Simulation summary

The F_i defect in NiSi2 in Fm-3m, No. 225 was studied in r2SCAN meta-GGA (remark: the real crystal may never be dilute in its defects), where its defect relaxation volume (192-site supercell) equals 6.1 Å3, its d_min(defect–Si) equals 2.35 Å and its Bader charge of the F defect atom equals -0.89 e.
The metal atom (of those within 4 Å) whose 1s level changes most at an O vacancy (charge +2) in In-Ga-Zn oxide (amorphous, 5:1:6 metal atomic ratio) was studied in LAK ΔSCF on r2SCAN geometries (remark: not checked against measurements; a learned potential made the glass; some sites aren't minima in HSE06; some sites include a lasting rearrangement of the glass), where its In 3d ΔBE spread (1σ over the 8 selected sites that are In) equals 0.21 eV.
The reaction Ni* + HfCl4(g) → [1 Hf in Ni's place, with 2 Cl adsorbed]* + NiCl2(g) at a top Ni atom (originally bonded to 5 O) on clean NiO(100) surface (1.38 nm^2 surface supercell) was studied in ωB97M-V//r2SCAN+rVV10 (remark: not checked against measurements), where its ΔE of the conversion reaction equals -1.69 eV.
Within r2SCAN meta-GGA, interstitial H in a non-crystalline In-Ga-Zn mixed oxide (In:Ga:Zn = 1:2:1 by moles of metal) (defect of charge -1, H–Ga/In/In bond distances 1.65/2.13/2.44 Å, distance from H to the closest O atom 2.39 Å) (remark: a learned potential made the glass; this method's wavenumbers just missed their lab check) is found to have an ω_max of H (harmonic) of 1534 cm^-1 and a net Bader charge of H of -0.48 e.
Within HSE06-D3(BJ)//r2SCAN+rVV10, the reaction O-[C5H13O2Si]* + MoF6 → O-MoF5* + [C5H13O2Si]F at a full inhibitor layer of trimethoxy(propyl)silane (bound by Si(nPr)(OMe)3 + H* → SiC5H13O2* + CH4O; 2.8 per nm²), less one molecule per cell, on amorphous SiO2 film surface with an areal OH density of 4.1/nm² (simulation cell cross-section 1.45 nm²) (remark: not checked against measurements; from a constrained structure, not a true saddle; one patch of a glass that a learned potential made; the slab has a lower form) is found to have a ΔE‡ relative to the separated reactants of 1.48 eV and a barrier height measured from the adsorbed state of 2.02 eV.
the reaction MoO2Br2(g) + 5 SiH2I2(g) → MoSi2(s) + SiBr2(g) + 2 SiO(g) + 5 H2(g) + 5 I2(g) was studied in CCSD(T) with measured sublimation enthalpies and rev-vdW-DF2's formation energy of the solid, where its 298 K reaction enthalpy equals 7.48 eV.
An In atom (bonded to 5 O; to 6 O without the defect; 3.67 Å from the defect) at interstitial H (charge -1; as a hydroxyl; nearest metals Ga at 2.4 Å, Ga at 2.4 Å, Zn at 2.5 Å, In at 3.1 Å and In at 3.2 Å) in a-InGaZnO4 obtained at a quenching rate of 3 K ps⁻¹ was studied in HSE06 on r2SCAN geometries (remark: such values missed their lab check, which had only other elements; a learned potential made the glass; metals trap two of the electrons, and in HSE06 such forms are almost never as stable as charge +1; includes a lasting rearrangement of the glass), where its indium-115 quadrupolar coupling C_Q equals -105 MHz.
the reaction CH2C(CH2)NH* → CH2C(CH2)N* + H* on Si-terminated CoSi2(111) was studied in rev-vdW-DF2, where its transition-state N–H bond length for the bond being broken equals 1.51 Å, its abs(ν_imag) at the TS, rigid slab equals 1207 cm^-1, its net adsorbate charge at the transition state from Bader analysis equals -1.62 e and its zero-point energy correction to the forward activation energy equals -0.18 eV.
An unsupported 1.11-nm-thick nanosheet with (0001) faces, made of MoP in P-6m2, No. 187 (thickness 7 atomic layers, two Mo-terminated surfaces, plus an ordered top-side F adlayer, areal density 5.5 at./nm²) was studied in RPBE on rescaled r2SCAN geometries (remark: this method missed its lab check on elements' work functions), where its average work function of the top and bottom surfaces equals 4.19 eV.
Within HSE06 hybrid DFT, GaN (wurtzite), Sr content 8.33% and Si content 8.33% of cation sites (unstressed, disorder represented by a single Ga40Sr4Si4N48 quasirandom cell) (remark: this method missed its lab check) is found to have a computed E_gap (counting any defect levels) of 2.62 eV.
Silicon-vacancy-assisted migration of silicon-site arsenic in Si-I (path: the lowest for long-range travel, charge 0) was studied in DD-r2SCAN (remark: a rival form or path lies close; the same calculation in r2SCAN missed its lab check), where its migration volume (positive if pressure raises the barrier) equals -10.3 Å3, its minimum ∂Em/∂ε_biax over orientations, (001) plane, tensile strain positive equals 52 meV/%, its strain derivative of the migration barrier for biaxial strain in the (001) plane (tensile positive), maximum over orientations equals 106 meV/%, its smallest signed change in migration barrier per unit tensile strain over all orientations, uniaxial stress along [110] equals -64 meV/% and its maximum strain derivative of the migration barrier over orientations, uniaxial stress along [110] (tensile strain positive) equals 115 meV/%.
the EI fragmentation WCl5(NH2) + e⁻ → [NH2]⁺ + WCl5 + 2e⁻ (gas phase) was studied in ωB97M-V//ωB97X-D3(BJ) (remark: not checked against measurements), where its thermochemical threshold at 0 K equals 13.20 eV.
B2 RuGa in Pm-3m, No. 221 (geometry optimized at the r²SCAN level) was studied in LAK, where its specific Sharvin conductance, (001) plane equals 1.22 ×10¹⁵ S/m², its specific Sharvin conductance, (110) plane equals 1.29 ×10¹⁵ S/m² and its specific Sharvin conductance, (111) plane equals 1.30 ×10¹⁵ S/m².
Within r2SCAN meta-GGA, one impact of a neutral 15 eV Ar atom on bare monoclinic HfO2(-111) (incident along the normal, aimed at a point 0.1 Å from the middle of the widest gap between the top atoms, on a line that passes 0.30 Å from O 2.0 Å below the top and 1.78 Å from Hf 1.5 Å below the top, slab at 0 K, at the moment of the greatest force on the projectile) (remark: not checked against measurements; one trajectory, not a mean) is found to have a potential energy relative to the slab at rest and the projectile at infinity of 10.24 eV.
Within LC-ωPBE-D3(BJ)/SMD//B3LYP-D4, HF attack on Si(OH)F2-OH in water with cleavage of the Si-O bond (3 additional explicit H₂O, etchant at 1 mol L⁻¹, associative reaction path) (remark: this method missed its lab check) is found to have a largest free energy barrier at 25 °C measured from the reactants or any preceding minimum of 34.7 kJ/mol and a log10 of the Eyring rate constant per bond (s⁻¹) at 25 °C and 1 M etchant of 6.7.
Phenol adsorbed on clean TiN(100) surface (surface cell area 1.16 nm², p = 10 Pa) was studied in transition-state theory on rev-vdW-DF2//r2SCAN+rVV10 (remark: not checked against measurements), where its log10 θ_mol,eq (fractional, non-reactive) at 250 °C equals -4.9.
Within r2SCAN+rVV10//rev-vdW-DF2, N(CH3)2* + H2O* → HN(CH3)2* + OH* on Mo(111) (remark: the same calculation in rev-vdW-DF2 missed its lab check) is found to have an activation energy relative to the separately adsorbed reactants of 0.30 eV.
Within a collision-limit estimate on CCSD(T)//PBE0-D3(BJ), the gas-phase reaction ZnCl(Me-amd) → Zn(Me-amd) + Cl (Me-amd: N,N'-dimethylacetamidinato) (remark: not checked against measurements) is found to have an upper-bound log10 k(p→∞) at 200 °C, with k in s⁻¹ of -33.6, an upper-bound log10 k(p→∞) at 300 °C, with k in s⁻¹ of -24.7 and an upper-bound log10 k(p→∞) at 400 °C, with k in s⁻¹ of -18.5.
Bis(ethylcyclopentadienyl)ruthenium adsorbed on a full inhibitor layer of butylphosphonic acid (bound by BuPO3H2 + OH* → PC4H10O3* + H2O; 4.5 per nm²) on hydroxylated m-ZrO2(-111) with 4.5 bridging OH/nm² (simulation cell cross-section 1.33 nm²) was studied in r2SCAN+rVV10 (remark: the reference layer relaxed to a lower form), where its smallest separation between an C atom of the molecule and an H atom of an inhibitor equals 2.61 Å, its z-position of the precursor Ru relative to the top heavy atom of the undisturbed layer equals 0.9 Å and its net Bader charge on the adsorbed molecule equals 0.01 e.
Within rev-vdW-DF2, SiBr2CH3(ads) on the mixed Si–Ti termination of C54-TiSi2(131) (unit cell edges a < b < c) (remark: some starts fell apart, so it may be short-lived) is found to have a shortest Si–Ti bond length between adsorbate and surface of 2.53 Å, a shortest Si-Si bond length at the adsorbate/surface interface of 2.85 Å, a shortest Br–Ti bond length between adsorbate and surface of 2.52 Å, a r(C–H) within the adsorbate of 1.10 Å, a r(C–Si) within the adsorbate of 1.89 Å and a longest intra-adsorbate Si-Br bond length of 2.64 Å.
Within r2SCAN meta-GGA, a free-standing 0.84 nm thick (001) film of NiSi in Pnma (12 atomic layers, both faces Si-terminated and cut 0.59 Å above the next Ni layer, with 5.9 O atoms/nm² adsorbed in an ordered layer on the top face, 300 K, current along [010], by projection on atomic spheres) is found to have a ballistic conductance projected onto layer 12 from the top (Si), normalised to the total of 7.4 %.
An O vacancy (charge +2) in amorphous indium gallium oxide with an atomic In:Ga ratio of 3:1 was studied in r2SCAN meta-GGA (remark: not checked against measurements; a learned potential made the glass; without the cell's charged background, about 0.2 eV higher per unit of positive charge; with the core hole its sign may differ; some sites include a lasting rearrangement of the glass), where its defect-induced change in the average initial-state 1s binding energy of the same oxygen atoms within 4 Å of the defect (mean across 16 sites) equals 0.16 eV, its lowest of 16 per-site averages of the initial-state O 1s XPS binding energy shift for oxygen within 4 Å of the defect, with respect to the same atoms in its absence equals -0.11 eV and its highest of 16 per-site averages of the initial-state O 1s XPS binding energy shift for oxygen within 4 Å of the defect, with respect to the same atoms in its absence equals 0.33 eV.
Within transition-state theory on r2SCAN-D4//PBE0-D3(BJ), the gas-phase reaction Se(NiPr2)2 → Se(NHiPr)(NiPr2) + propene (remark: not checked against measurements) is found to have a log10(k∞/s⁻¹) at 200 °C of -14.5, a log10(k∞/s⁻¹) at 300 °C of -9.7 and a log10(k∞/s⁻¹) at 400 °C of -6.3.
Brittle cleavage along a (0001) sheet of Ru solutes occupying Co lattice sites in Co in P63/mmc, No. 194 (1 Ru per 4 primitive in-plane unit cells (planar density 4.78 × 10¹⁴ cm⁻²), electrically neutral cell, fracture plane between layers initially 1.98 Å apart) was studied in DFT (PBEsol), where its largest site magnetic moment with the two halves pulled rigidly apart by 2.2 Å equals 1.77 μB and its max. atomic magnetic moment (rigid cleavage, fully separated) equals 1.77 μB.
Within HSE06 (relaxed in HSE06), fluorine interstitial (F_i) in amorphous Ga-Zn oxide with Ga:Zn = 1:5 (site of a threefold-coordinated fluoride anion at charge -1, F bound to Ga at 1.99 Å and Zn at 2.13 and 2.19 Å, EF at the bottom of the conduction band, with respect to ½F2) (remark: a learned potential made the glass; not checked against measurements; one site in one model) is found to have an energy of formation for charge state -1 of -3.20 eV.
an acac overlayer on the (10-11) face of ruthenium (0.93 nm² cell, acac: acetylacetonate) was studied in rev-vdW-DF2 (remark: not checked against measurements; at best metastable in rev-vdW-DF2; a forced packing, past saturation), where its integral formation energy per adsorbate at 5.4 nm⁻² coverage, vs. CH4(g), H2O(g) and H2(g) equals 5.25 eV.
the reaction Ir(hfac)(CO)2* + O* → Ir(CF3C(O)CC(CF3)O)(CO)2* + OH* on Ir(111) (hfac: hexafluoroacetylacetonate) was studied in harmonic transition-state theory on rev-vdW-DF2 (remark: this method missed its lab check on barriers), where its log10 of the forward rate constant in s⁻¹ at 200 °C, per site at unit coverages equals -1.8, its log10 of the forward rate constant in s⁻¹ at 300 °C, per site at unit coverages equals 0.8, its log10 of the forward rate constant in s⁻¹ at 400 °C, per site at unit coverages equals 2.7 and its log10 kb (s⁻¹ per site, unit coverages) at 300 °C equals 1.8.
Within HSE06 + transition-state theory with a kT/h prefactor, a silicon dangling bond back-bonded to three nitrogen atoms near the interface of Si3N4 on polar Al0.25Ga0.75N faces (5.1 Å into the amorphous Si3N4 from interface 2, the N face, (000-1), of Al0.25Ga0.75N against Si3N4, total charge 0, reaction: Si-H + H′2 → Si-H′ + HH′) (remark: one path at one site in one model; not checked against measurements) is found to have a log₁₀ of the forward reaction rate (s⁻¹) including zero-point energy at 125 °C of -16.0 and a log₁₀ of the forward reaction rate (s⁻¹) including zero-point energy at 400 °C of -4.0.
The reaction [C2H3O2]* + RuCpEt(CO)2 → [C2H3O2]Ru(C5H5)Et(CO)* + CO (RuCpEt(CO)2 = dicarbonyl(cyclopentadienyl)(ethyl)ruthenium) at a full inhibitor layer of acetic acid (bound by AcOH + NH2* → C2H3O2* + NH3; 4.3 per nm²), less one molecule per cell, on amorphous Si3N4 film surface with NH2 and NH site densities of 4.3 and 4.3 nm⁻², respectively (simulation cell cross-section 1.16 nm²) was studied in r2SCAN+rVV10 (remark: not checked against measurements; its edge-sharing tetrahedra may be unusually reactive; one patch of a glass that a learned potential made; the slab has a lower form), where its adsorbed-product state energy with respect to the isolated reactants equals 1.08 eV and its energy of the separated products relative to the separated reactants equals 1.33 eV.
Pd on Ga's site in wurtzite GaN in P63mc was studied in HSE06 hybrid DFT (remark: less sure for a partly filled d or f shell; a charge may not be stable; the host's gap may be too narrow), where its (+2/+1) level relative to the valence band maximum equals 0.04 eV, its (+2/+1) level's depth below the conduction band minimum equals 3.18 eV, its (-1/-2) level relative to the valence band maximum equals 2.96 eV and its (-1/-2) level's depth below the conduction band minimum equals 0.25 eV.
Within ωB97M-V/SMD//B3LYP-D4, the splitting of SiF3-OGe(OH)3 (model cluster for the oxide of SiGe) at its Si–O bond with OH⁻ as the etchant in aqueous medium (3 additional explicit H₂O, etchant at 1 mol L⁻¹, associative reaction path) (remark: this method missed its lab check) is found to have a Gibbs free energy of association of the separated reactants into the reactant complex at 25 °C of -20.4 kJ/mol, a ΔG at 25 °C from the separated reactants to the first transition state (Si–O bond formation with hydrogen transfer) of -8.3 kJ/mol, a free energy of intermediate 1 (adduct) at 25 °C with respect to the separated reactants of -88.4 kJ/mol, a relative free energy of TS2 at 25 °C (Si-O bond formation, separated reactants taken as zero) of -53.5 kJ/mol, a G(INT2, adduct) − G(separated reactants) at 25 °C of -54.0 kJ/mol and a ΔG(TS3, 3 H transfers) vs. separated reactants at 25 °C of -25.6 kJ/mol.
the gas-phase reaction BiPh3 + H2O → BiPh2(OH) + C6H6 was studied in r2SCAN-D4//PBE0-D3(BJ) (remark: not checked against measurements), where its enthalpy of reaction at 298 K equals -31.8 kJ/mol.